First-principles data

transition-state theory on rev-vdW-DF2//r²SCAN+rVV10 (no better than guessing on published processes) gives the initial uptake of (1,3-cyclohexadiene)(p-cymene)ruthenium with no inhibitor on a-Si3N4 [4.3 NH2 + 4.3 NH per nm²] in comparison with a-SiO2 [4.1 OH per nm²] (10 Pa precursor partial pressure) (remark: this method missed its lab check on sticking probabilities; first steps on ideal surfaces, not a film's selectivity; one patch of a glass that a learned potential made; the limits are for a further step that takes 1 s or no time; the slab has a lower form; this approach missed its lab check on selectivity; uptake on Si3N4 may be too low; uptake on SiO2 may be too low) a lower limit of log10 of the uptake rate on Si3N4 over that on SiO2 (150 °C) of -15.7, a lower limit of log10 of the uptake rate on Si3N4 over that on SiO2 (250 °C) of -15.0, a lower limit of log10 of the uptake rate on Si3N4 over that on SiO2 (350 °C) of -14.5, a upper limit of log10 of the uptake rate on Si3N4 over that on SiO2 (150 °C) of -3.1, a upper limit of log10 of the uptake rate on Si3N4 over that on SiO2 (250 °C) of 0.5 and a upper limit of log10 of the uptake rate on Si3N4 over that on SiO2 (350 °C) of 2.1.